DFT results

| Compound | Symmetry | System | Functional | Remark | Result |
|---|---|---|---|---|---|
| Pt atom inserted into amorphous Ta40W35Si25 | - | geometry-optimized from the largest cavities, site average | RPBE on r2SCAN geometries | not checked against measurements; a learned potential made the glass; the glass settled further at some sites | solution energy (against bulk Pt) -0.30 eV |
| niobium trialuminide (NbAl3) | No. 139 | B bound to the Nb vacancy, B adjacent to 4 Al and 1 Nb, including the cost of creating the vacancy, B2H6 as B source with H2 as by-product, elemental reservoir for the removed Nb | PBEsol on rescaled r2SCAN geometries | not checked against measurements; a site further from the vacancy may bind it more | solution energy (without zero-point energy) 4.38 eV; solution energy (with zero-point energy from r2SCAN) 4.04 eV |
| Ti2CN | No. 141 | point defect Sb_Ti, alloy with an ordered atomic arrangement | PBEsol on r2SCAN geometries | not checked against measurements | solution energy (against bulk Sb and bulk Ti) 7.31 eV |
| MoSi2 | I4/mmm | Fe on Mo's site | optB86b-vdW on r2SCAN geometries | not checked against measurements; may not be converged with the cell's size | solution energy (against bulk Fe and bulk Mo) 1.35 eV |
| an extra W atom in amorphous LaAlO3 | - | charge +2, Fermi level at mid-gap, mean over cells' lowest sites | r2SCAN+rVV10 on r2SCAN geometries | not checked against measurements; a learned potential made the glass | solution energy (against bulk W) 2.56 eV; solution energy (against a free W atom) -5.79 eV |
| rhodium aluminide (RhAl) | No. 221 | point defect Br_i, lowest-energy site, Br coordinated by 2 Al and 4 Rh, relative to gas-phase Br2 | r2SCAN+rVV10 on rescaled r2SCAN geometries | not checked against measurements; the small cell strains the interstitial, raising its energy | solution energy (without zero-point energy) 9.44 eV; solution energy (with zero-point energy from r2SCAN) 9.47 eV |
| tantalum heminitride (Ta2N) | No. 162 | point defect B_i, preferred site, B from B2H6 with H2 evolution | PBEsol on rescaled r2SCAN geometries | not checked against measurements; the lowest interstitial has a host atom off its site, which may take a high barrier to reach; in the undisturbed crystal it would dissolve less, bind to vacancies more strongly and perhaps move faster | solution energy (without zero-point energy) 0.25 eV; solution energy (with zero-point energy from r2SCAN) -0.04 eV |
| rhodium monosilicide (RhSi) | No. 62 | point defect Mg_i | optB86b-vdW on r2SCAN geometries | not checked against measurements; it pushes an atom of Si off its site | solution energy (against bulk Mg) 2.75 eV |
| titanium(IV) carbide (TiC) | No. 225 | point defect Ga_Ti | optB86b-vdW on r2SCAN geometries | not checked against measurements | solution energy (against bulk Ga and bulk Ti) 5.65 eV |
| tungsten mononitride (WN) | No. 221 | point defect Sc_i | PBEsol on r2SCAN geometries | not checked against measurements | solution energy (against bulk Sc) -2.81 eV |
| Ti2AlC (titanium aluminum carbide) | No. 194 | point defect P_i, lowest-energy site, P coordinated by 3 Al and 6 Ti, relative to gas-phase P2 | r2SCAN+rVV10 on rescaled r2SCAN geometries | not checked against measurements | solution energy (without zero-point energy) -1.66 eV; solution energy (with zero-point energy from r2SCAN) -1.63 eV |
| intermetallic OsAl | No. 221 | point defect Re_Al | optB86b-vdW on r2SCAN geometries | not checked against measurements | solution energy (against bulk Re and bulk Al) 1.01 eV |
| titanium carbosilicide (Ti3SiC2) | No. 194 | point defect Li_i | DFT-r2SCAN | not checked against measurements | solution energy (against bulk Li) 1.27 eV |
| Au atom inserted into amorphous La2O3 | - | net charge -1, Fermi energy at midgap, cell average over ground-state sites | DD-PBE0 on r2SCAN geometries | not checked against measurements; a learned potential made the glass; the glass settled further in some cells | solution energy (against a free Au atom) -1.35 eV |
| iridium(IV) oxide (IrO2) | No. 136 | point defect Rh_O, chemical potentials bounded by the elemental phases or spontaneous vacancy formation, competing compounds not considered | optB86b-vdW on r2SCAN geometries | not checked against measurements | solution energy (Ir-rich, Rh from bulk Rh) 4.98 eV; solution energy (O-rich, Rh from bulk Rh) 6.40 eV |
| excess Ir atom in BPSG with B:P:Si = 3:2:14 | - | net charge +1, Fermi energy at midgap, cell average over ground-state sites | HSE06 on r2SCAN geometries | not checked against measurements; the glass is a bond-switching model | solution energy (against a free Ir atom) -1.83 eV |